Simulation summary

TaNbMnRu3 (space group No. 139) / AM05 (remark: doubtful: it includes the strain energy of another functional's geometry) / energy relative to the composition-weighted average of Ta2MnRu3 and Nb2MnRu3 in their P4/mmm forms 0.275 meV/atom